Mo2WTa (P4/mmm), neutral vacancy on the Mo sublattice, 32 atoms per supercell, pure elements as reference; MACE-MPA-0 (machine-learned potential); defect formation energy: 3.5 eV
Cd3ZnS3Se (Cm), (010) surface, 4.1 Å film; r²SCAN; valence band maximum below the vacuum level: 6.4 eV
AlIn2BP4 (Amm2), Pb dopant on an Al site, substitution level 1/4; HSE (remark: doubtful: it includes the strain energy of another functional's geometry); substitution energy E_sub: 2.9 eV
TaZrN3 (Pnma), (100) surface, 8.6 Å thin film; r2SCAN+D3(BJ)-ATM; valence band maximum below the vacuum level: 5.6 eV